Calculated properties

## ZrTi2N3 (#71)
vdW-DF-cx results
average DOS within approximately ±0.4 eV of the Fermi level: 0.423 states/eV per atom

## FeCr2O4 (Fd-3m), neutral Fe vacancy, 28-atom cell
GGA-PBE results
remark: doubtful
average DOS within approximately ±0.4 eV of the Fermi level: 0.380 states/eV per atom
electron spin polarization in an energy window around EF: 99.86 %